near-interface Si vacancy in SiO2/Si0.75Ge0.25(110) with the Si0.75Ge0.25 strained to match Si, 2.9 Å into the Si0.75Ge0.25 from interface 1; TASK (remark: one site in one model; a metastable level in HSE06; includes a wider rearrangement of the stack; the carrier is trapped on other atoms nearby; its rebonding leaves an atom further out short of a bond; the same calculation in HSE06 missed its lab check); Fermi level position above the Si0.75Ge0.25 VBM where the stable charge state changes between 0 and -1 0.66 eV